Simulation summary

compound, functional, remark, energy of the substitutional C above the most stable state of C there [eV], energy of the interstitial C above the most stable state of C there [eV]
C diffusion along the Σ7 (321)[-111] symmetric tilt grain boundary in bcc Mo, DFT-PBEsol, the same calculation in r2SCAN missed its lab check, 1.36, 0.00